- amorphous TaN, melt-quenched: DFT-PBEsol (remark: a learned potential made the glass) electronic density of states at the Fermi energy 0.34 states/(eV atom), energy above the P-6m2 crystal 0.494 eV/atom
- Al₂Ca [Fd3̄m], randomly placed Al atoms on Ca sites, 5.9 per 100 lattice sites, or 18% of the Ca sites: LDA on PBEsol geometries N(E_F) 0.46 states/(eV atom)
- Al [Fm3̄m], free-standing 0.4 nm thick (100) film, 2 atomic layers: DFT (r2SCAN) N(E_F) 0.464 states/(eV atom)
- RhSi [Pnma], free-standing 1.06 nm diameter [010] nanowire, 20 atoms per repeat, as Rh10Si10: PBEsol + non-self-consistent spin-orbit coupling on rescaled r²SCAN geometries (remark: partly reconstructed from the ideal cut) N(E_F) 0.715 states/(eV atom)
- Pt [Fm3̄m], free-standing 1.48 nm diameter [100] nanowire, 45 atoms per repeat: PBEsol + non-self-consistent spin-orbit coupling N(E_F) 1.88 states/(eV atom)
- W [Im3̄m], free-standing 0.67 nm thick (110) film, 3 atomic layers, with 7 O atoms/nm² adsorbed in an ordered layer on the top face: PBEsol + non-self-consistent spin-orbit coupling on rescaled r²SCAN geometries density of states at the Fermi energy per conductor atom 0.704 states/(eV atom)
- amorphous Ru65Al35, melt-quenched: r²SCAN on PBEsol geometries (remark: a learned potential made the glass) electronic density of states at the Fermi energy 0.78 states/(eV atom)
- MoSi₂ [I4/mmm], free-standing 1.13 nm thick (110) film, 5 atomic layers, with 5.6 O atoms/nm² adsorbed in an ordered layer on the top face: DFT (r2SCAN) density of states at the Fermi energy per conductor atom 0.260 states/(eV atom)
- NiSi2 [Fm-3m], free-standing 0.62 nm thick (111) film, 6 atomic layers, both faces Si-terminated and cut 0.78 Å above the next Ni layer, with 8 O atoms/nm² adsorbed in an ordered layer on the top face: RPBE on rescaled r²SCAN geometries density of states at the Fermi energy per conductor atom 0.331 states/(eV atom)
- WSi₂ [I4/mmm], randomly placed interstitial H atoms, 5.8 per 100 lattice sites: LDA on PBEsol geometries N(E_F) 0.19 states/(eV atom)
- Rh₂Si [Pnma], randomly placed Rh vacancies, 6.2 per 100 lattice sites, or 9% of the Rh sites: r²SCAN on PBEsol geometries (remark: the perfect host distorts too) N(E_F) 0.60 states/(eV atom)
- NiSi [Pnma], free-standing 0.84 nm thick (001) film, 12 atomic layers, both faces Si-terminated and cut 0.59 Å above the next Ni layer, with 5.9 N atoms/nm² adsorbed in an ordered layer on the top face: PBEsol on rescaled r²SCAN geometries density of states at the Fermi energy per conductor atom 0.475 states/(eV atom)
- Ir [Fm3̄m], free-standing 0.68 nm thick (110) film, 5 atomic layers, with 9.5 O atoms/nm² adsorbed in an ordered layer on the top face: RPBE on rescaled r²SCAN geometries density of states at the Fermi energy per conductor atom 1.10 states/(eV atom)
- RuSi [Pm3̄m], free-standing 0.21 nm thick (110) film, 1 atomic layer: RPBE on rescaled r²SCAN geometries N(E_F) 0.850 states/(eV atom)
- Ti [P6₃/mmc], randomly placed interstitial B atoms, 3.1 per 100 lattice sites: LDA on PBEsol geometries N(E_F) 0.95 states/(eV atom)
- NiAl [Pm3̄m], free-standing 1.73 nm thick (111) film, 21 atomic layers, both faces Al-terminated: RPBE on rescaled r²SCAN geometries N(E_F) 0.531 states/(eV atom)